{"formula": "monoclinic ZrO2", "sg": "P21/c", "case": "Nb on Zr's site next to a vacancy of O, charge 0, spin 1/2, on the O site with 4 Zr at a mean 2.21 Å, about C1 symmetry, nucleus: Zr with 6 O at 2.03 to 2.31 Å, 3.35 Å from the atom with the most spin", "xc": "r²SCAN on HSE06 geometries", "remark": "hardly checked against measurements for such a metal; the isotropic part lacks core polarization; in a test radical the isotropic part was over 25% off the all-electron value", "axial ⁹¹Zr hyperfine coupling b (A∥ = a + 2b) [MHz]": 1.72}